Calculations on the reaction Ga-O + HF → Ga-F + H-O of one molecule with one Ga-O bond in amorphous Ga$_{2}$O$_{3}$ network (attack on Ga bonded to 4 O, cleaving one 1.78 Å bond to O that bridges 2 Ga at 140°, site chosen for low product energy) with r2SCAN on r2SCAN+rVV10 geometries (remark: the same calculation in r2SCAN+rVV10 missed its lab check on reaction energies; a learned potential made the glass; other bonds change too; the search is unsure in glasses with a metal; the molecule falls apart with no barrier; the attacked bond doesn't fully break) yield an energy change on reaction, starting from the free gas and the gas-free glass (negative when favoured) of -1.67 eV. Calculations on the gas-phase ligand exchange Mo((CH3)3CN)2(N(CH3)2)2 + AlH3 → MoH((CH3)3CN)2(N(CH3)2) + AlH2(N(CH3)2) with r2SCAN-D4//ωB97X-D3(BJ) (ωB97X-V for some structures) (remark: not checked against measurements) yield a TS enthalpy at 298 K relative to separated reactants (singlet pathway, step 2 of 2) of -113.6 kJ mol⁻¹. Calculations on the breaking of the Sn-O bond in a cluster model of SnO$_{2}$, Sn(OH)$_{3}$-OSn(OH)$_{3}$, on reaction with HF in the aqueous phase (extra explicit waters: 6, etchant: 1 M, path: new group binds to the metal first) with ωB97M-V/SMD//B3LYP-D4 (remark: this method missed its lab check; the vibrations don't confirm a saddle; includes the metal's uptake of water; the metal may hold too few waters; forms with a further bridge, which can be much lower, were left out) yield a Gibbs free energy of TS3 (Sn-O bond cleavage) relative to the separated reactants at 25 °C of -89.1 kJ mol⁻¹. With r2SCAN+rVV10//rev-vdW-DF2, we obtain for the step in which adsorbed MoF$_{5}$ and adsorbed SiH$_{3}$ react to give adsorbed MoF$_{4}$ and adsorbed SiH$_{3}$F on Si-terminated Mo$_{5}$Si$_{3}$(110) (remark: the same calculation in rev-vdW-DF2 missed its lab check) a reaction barrier referenced to the separately adsorbed reactants of 1.83 eV. Calculations on the aluminum–beryllium complex (Al$_{\mathrm{C}}$–Be$_{\mathrm{C}}$) in diamond (carbon) (charge -1, atom: C with 3 C at 1.51 to 1.52 Å and 1 Al at 1.86 Å, 1.9 Å from the defect) with PBEsol ΔSCF on r2SCAN geometries (remark: such values missed their lab check; one k-point can split like atoms by about 0.3 eV) yield a ΔE$_{B}$(C 1s) relative to the perfect crystal of -3.03 eV. Calculations on As on Al's site in α-Al2O3 (R-3c) (net spin 0 μB at charge +2 and 1 μB at charge +1) with r2SCAN + one-dimensional multiphonon theory with HSE06 coupling (remark: one charge is never the lowest (negative U); such values missed their lab check badly, and real capture can be far faster) yield a hole capture cross section by direct multiphonon emission at 300 K for the defect in charge state +1 of 6.6e-20 cm². With ωB97M-V//ωB97X-D3(BJ), we obtain for the gas-phase protolysis AlH(CH3)2 + HN(CH3)2 → Al(N(CH3)2)(CH3)2 + H2 (remark: this method missed its lab check on activation energies) an enthalpy of activation at 298 K (singlet pathway, from separated reactants) of -4.3 kJ mol⁻¹. Calculations on an H atom (neighbours Ga at 1.69 Å (which has 3 O), Ga at 1.73 Å (3 O); nearest O at 2.63 and 2.64 Å) at an O vacancy holding one H (charge 0; as H on metal; the missing O was bonded to 1 In and 2 Ga; nearest metals Ga at 1.8 Å, Ga at 2.0 Å, In at 2.4 Å, Zn at 3.3 Å and In at 3.6 Å) in In-Ga-Zn oxide (amorphous, 1:3:2 metal atomic ratio) with HSE06 on r2SCAN geometries (remark: not checked against measurements; a learned potential made the glass; this form is never the stable one in HSE06) yield a ¹H Fermi contact hyperfine coupling of 14.6 MHz, a ¹H hyperfine coupling tensor principal component (smallest in magnitude) of 10.7 MHz, a principal ¹H hyperfine coupling constant of intermediate magnitude of 11.4 MHz and an A$_{max}$(¹H) (hyperfine principal value of largest magnitude) of 21.9 MHz.